DFT results

The etch step *Al + *NH + HF(g) + NH3(g) → *Al-F + *NH-H + NH3(g) (HF splitting its H-F bond over Al and NH, with NH3 as the proton's relay) on (10-10) surface of AlN with one NH2 bonded to each outermost aluminum atom and one H to each outermost nitrogen atom (simulation box with 0.93 nm² in-plane area) was studied in r2SCAN+rVV10, where its highest occupied level of the slab relative to the vacuum level before reaction equals -5.28 eV and its vacuum-aligned LUMO level of the starting slab equals -1.13 eV.
The reaction O-H* + O-Al(NMe2)2* → (O)2Al(NMe2)* + HNMe2 (later ligand exchange; following O-H* + Al(NMe2)3 → O-Al(NMe2)2* + HNMe2; the grafted Al is bonded to one O and one OH of the surface) on amorphous SiO2 with 4.1 OH per nm² (1.45 nm² cell) was studied in r2SCAN+rVV10 (remark: may be largely strain; one patch of a glass that a learned potential made), where its energy of the slab's highest occupied state with respect to vacuum after reaction and desorption of any gaseous byproduct equals -7.12 eV, its post-reaction slab LUMO (vs. vacuum, any volatile product removed) equals -1.57 eV and its Δμz per cell (z outward, surface after the step minus surface before, any gaseous product removed) equals 0.17 e Å.
The reaction F* + H* → HF(g) (recombinative desorption) at the two atoms of one dimer (Si-F and Ge-H) on otherwise Cl-covered Si(001)-2×1 (2.36 nm² cell) was studied in r2SCAN+rVV10 (remark: its k-points omit Γ, so the gap may be too wide), where its highest occupied level of the slab relative to the vacuum level before the reaction equals -6.34 eV, its E_LUMO − E_vac of the slab before reaction equals -4.50 eV and its energy of the slab's highest occupied state with respect to vacuum after reaction and desorption of any gaseous byproduct equals -6.19 eV.
The etch step (*Si)2(*SiCl)Si• + PF5(g) → (*Si)2(*SiCl)SiF + PF4(g) (the dangling bond taking F from PF5) on chlorine-passivated Si(100)-2×1 surface with one chlorine atom on each dimer atom (simulation box with 1.18 nm² in-plane area) was studied in r2SCAN+rVV10 (remark: its k-points omit Γ, so the gap may be too wide), where its highest occupied level of the slab relative to the vacuum level before reaction equals -6.07 eV, its vacuum-aligned LUMO level of the starting slab equals -4.94 eV and its slab HOMO energy vs. vacuum after reaction, with any gas-phase product removed equals -6.27 eV.
Within r2SCAN+rVV10, the etch step (*Ge)GeH3 → *GeH + GeH2(g) (GeH2 leaving; once the site has reacted with 2 H2) on H-terminated Ge(110) (one H per surface Ge atom) (simulation box with 1.36 nm² in-plane area) (remark: its k-points omit Γ, so the gap may be too wide; may include the relief of strain in an etched pit) is found to have a slab HOMO energy vs. vacuum after reaction, with any gas-phase product removed of -5.01 eV and an E_LUMO of the reacted slab (E_vac = 0, any gas product removed) of -2.83 eV.
The etch step *AsH2 + *AsH → *As + AsH3(g) (AsH3 forming from AsH2 and a neighbouring AsH; once the site has reacted with 3 HF) on pristine GaAs(110) (simulation box with 1.35 nm² in-plane area) was studied in r2SCAN+rVV10 (remark: its k-points omit Γ, so the gap may be too wide; the initial surface may have a lower form; the reference surface relaxed to a lower form), where its highest occupied level of the slab relative to the vacuum level before reaction equals -5.36 eV and its vacuum-aligned LUMO level of the starting slab equals -3.59 eV.
The etch step (*Br)(*OH)GaBr2 → the surface without it + GaBr3(g) (GaBr3 leaving; once the site has reacted with 3 HBr) on InGaZnO4 (amorphous, clean surface) (Ga center, neighbors before reaction O (1.93 Å), Br (2.28 Å), Br (2.28 Å) and Br (2.39 Å), scission of the 1.93 Å bond, 1.16 nm² cell) was studied in r2SCAN+rVV10 (remark: one patch of a glass that a learned potential made), where its highest occupied level of the slab relative to the vacuum level before reaction equals -7.10 eV, its vacuum-aligned LUMO level of the starting slab equals -5.19 eV, its slab HOMO energy vs. vacuum after reaction, with any gas-phase product removed equals -7.08 eV and its E_LUMO of the reacted slab (E_vac = 0, any gas product removed) equals -5.23 eV.
Within r2SCAN+rVV10, the etch step (*N)2(*NH)GaF → the surface without it + GaF(g) (GaF leaving; once the site has reacted with 1 HF) on pristine GaN(10-10) (simulation box with 0.99 nm² in-plane area) is found to have a highest occupied level of the slab relative to the vacuum level before reaction of -6.35 eV, a vacuum-aligned LUMO level of the starting slab of -4.37 eV, a slab HOMO energy vs. vacuum after reaction, with any gas-phase product removed of -5.53 eV and an E_LUMO of the reacted slab (E_vac = 0, any gas product removed) of -5.03 eV.
Within r2SCAN+rVV10, the etch step (*C)3Si• + XeF2(g) → (*C)3SiF + XeF(g) (the dangling bond taking F from XeF2) on 4H-SiC(0001):H (1 H per top Si) (simulation box with 0.98 nm² in-plane area) (remark: on the hexagonally stacked one of this polytype's two terraces) is found to have a highest occupied level of the slab relative to the vacuum level before reaction of -5.37 eV, a vacuum-aligned LUMO level of the starting slab of -3.63 eV, a slab HOMO energy vs. vacuum after reaction, with any gas-phase product removed of -6.31 eV and an E_LUMO of the reacted slab (E_vac = 0, any gas product removed) of -3.49 eV.
The reaction O-H* + SiHMe3 → O-SiMe3* + H2 (first ligand exchange) on hydroxylated α-Al2O3(0001) slab carrying 15.3 bridging OH groups per square nanometre (simulation box cross-sectional area: 1.37 nm2) was studied in r2SCAN+rVV10, where its highest occupied level of the slab relative to the vacuum level before the reaction equals -5.57 eV, its E_LUMO − E_vac of the slab before reaction equals -0.60 eV and its change in the slab's outward dipole per supercell on going from the initial surface to the saddle point equals -0.56 e Å.
Within r2SCAN+rVV10, a neutral P atom on Si's site in clean Si(001)-2×1, strained by +1.5% in its plane (simulation box cross-sectional area: 2.44 nm2) (remark: its k-points omit Γ, so the gap may be too wide; the reference's carrier lies at the surface, so it depends on that one's depth) is found to have a highest occupied level of the slab (with P in the fourth atomic layer (between the dimer rows), relative to vacuum) of -5.01 eV, a lowest unoccupied level of the slab (with P in the fourth atomic layer (between the dimer rows), relative to vacuum) of -4.90 eV, a highest occupied level of the slab (with P in the fourth atomic layer (under a dimer row), relative to vacuum) of -5.03 eV and a lowest unoccupied level of the slab (with P in the fourth atomic layer (under a dimer row), relative to vacuum) of -4.85 eV.
The etch step (*NH)(*O)SiF2 + HF(g) + H2O(g) → (*NH)SiF3 + *OH + H2O(g) (HF breaking the Si-O back bond, with H2O as the proton's relay; once the site has reacted with 1 HF) on amorphous Si2N2O surface with 1.7 NH2/nm², 3.4 OH/nm² and 3.4 NH/nm² (at the Si coordinated before reaction to two F (1.58, 1.60 Å), one O (1.62 Å) and one N (1.68 Å), the 1.62 Å bond breaking, 1.18 nm² cell) was studied in r2SCAN+rVV10 (remark: its edge-sharing tetrahedra may be unusually reactive; one patch of a glass that a learned potential made; one site of one small amorphous model; the surface is metastable, as it has a lower form), where its slab HOMO energy vs. vacuum after reaction, with any gas-phase product removed equals -6.08 eV, its E_LUMO of the reacted slab (E_vac = 0, any gas product removed) equals -1.66 eV and its Δμ per cell along the outward normal (final minus initial surface, any gaseous product removed) equals -0.36 e Å.